r2SCAN ΔSCF on r2SCAN+rVV10 geometries predicts that a surface Ru atom (bonded to H and 9 Ru; level with the adsorbate-free surface's top heavy atom) beside intact adsorbed (3-aminopropyl)triethoxysilane on bare Ru(0001) (coverage 0.63 per nm²) (remark: its lab check passed, but had no case like this) has a Ru 3d5/2 core-level binding energy relative to E_F (calibrated against one experimental peak) of 279.65 eV, a ΔE_B(Ru 3d5/2) relative to the substrate line of -0.35 eV, an initial-state component of the Ru 3d5/2 binding energy shift with respect to the substrate line of -0.29 eV and a final-state component of the Ru 3d5/2 CLS (referenced to the substrate line) of -0.06 eV.